Cu3LiSiTe4 (Pnma) was studied in DFT (r2SCAN), where its bulk modulus equals 50 GPa.

NiBa4Li (F-43m) was studied in DFT (r2SCAN), where its net magnetic moment equals 0.09 μB per atom.

the (001) CdPbI4 surface (I4_1/a) was studied in r2SCAN+rVV10, where its surface energy equals 0.21 J/m².

Sn3PtO8 (Pmn2_1) was studied in r2SCAN+rVV10, where its density equals 8.07 g/cm³, its energy above competing phases equals 9 meV/atom and its cohesive energy equals 4.90 eV/atom.

Within DFT-PBEsol, NbTaC (P3m1) is found to have a bulk modulus of 252 GPa.

AuLa3O4 (P4/mmm) was studied in DFT (r2SCAN), where its net magnetic moment equals 0.00 μB per atom.

ilmenite-type VCuO3 (R-3) was studied in r2SCAN+U, where its density equals 5.47 g/cm³.

Within r2SCAN+rVV10, K5Na13Ba9O18 (P31m) is found to have a formation energy of -1.91 eV per atom.

Within DFT (r2SCAN), Sn4KCs3P4 (P6_3mc) is found to have a volume of 32.9 Å³ per atom.

Ce8BiTh3O24 (P-3m1) was studied in DFT (r2SCAN), where its shear modulus equals 75 GPa and its Young's modulus equals 199 GPa.

Within DFT (r2SCAN), the (310) surface of TiO (Pm-3m) is found to have a surface energy of 1.52 J/m².

Ti3ReAl2 (P-3m1) was studied in DFT (r2SCAN), where its volume equals 15.5 Å³ per atom.

Within r2SCAN+U, scaled to measurement, Ca2BeSO4F4 (Amm2) is found to have an energy of Mn²⁺'s emission from r2SCAN+U of 2.54 eV.

the (001) ordered Mn2Ge0.5Si0.5 surface (P4mm) was studied in DFT (r2SCAN), where its surface energy equals 1.20 J/m².

Within DFT (r2SCAN), ZnNi10V3 (C2/m) is found to have an energy above competing phases of 29 meV/atom.

ThPd6LaSe4S4 (P2/m) was studied in DFT (r2SCAN), where its density equals 7.34 g/cm³, its energy above competing phases equals 13 meV/atom, its cohesive energy equals 4.58 eV/atom and its states at Fermi level equals 0.24 per eV per atom.

TiHf2BaN4 (R-3m) was studied in DFT (r2SCAN), where its shear modulus equals 133 GPa and its Young's modulus equals 325 GPa.

Within DFT (r2SCAN), CuNi6Ge (Fm-3m) is found to have a volume of 10.9 Å³ per atom.

Within r2SCAN+rVV10, LiMg3Be12HPo8Te8 (P1) (no spin) is found to have a density of 5.68 g/cm³ and a cohesive energy of 3.25 eV/atom.

TaY2GeC2 (P6_3/mmc) was studied in DFT (r2SCAN), where its density equals 7.66 g/cm³, its energy above competing phases equals 102 meV/atom, its cohesive energy equals 6.55 eV/atom and its states at Fermi level equals 0.21 per eV per atom.

Pa7Cu3O19 (P6_3/m) was studied in hybrid DFT (HSE06), where its computed band gap equals 3.19 eV.

Within r2SCAN+U+rVV10, ordered W0.5Mo0.5O3 (P2_1/m) is found to have a formation energy of -1.99 eV per atom.

Mg2Ir2Ga (I4/mmm) was studied in DFT (r2SCAN), where its computed band gap equals 0.00 eV.

Measurements on ThN (Fm-3m) find a formation enthalpy of -90.6 kcal/mol (298 K, derived using literature Th3N4 formation enthalpy and assumed heat capacity change, N2 equilibrium pressure). NaCl-type thorium mononitride was studied in DFT (r2SCAN), where its formation energy equals -1.73 eV per atom.